Computed values

monoclinic HfO2, Cu replacing Hf, charge state -2, 1 unpaired electron, off-center Cu / DFT (r2SCAN) / distance from Cu to O (the nearest O among the neighbors of Cu and of its starting site): 1.90 Å / stretching force constant between Cu and O (the nearest O among the neighbors of Cu and of its starting site): 7.5 eV/Å² / distance from Cu to O (the 2nd nearest O among the neighbors of Cu and of its starting site): 1.92 Å / stretching force constant between Cu and O (the 2nd nearest O among the neighbors of Cu and of its starting site): 6.4 eV/Å² / distance from Cu to O (the 3rd nearest O among the neighbors of Cu and of its starting site): 1.95 Å / stretching force constant between Cu and O (the 3rd nearest O among the neighbors of Cu and of its starting site): 5.4 eV/Å²